We ran OFR2 on AlGaTe2 [P4/mmm] (remark: doubtful) and found that its energy relative to the composition-weighted average of GaTe and AlTe in their Fm-3m forms is -8.508 meV per atom.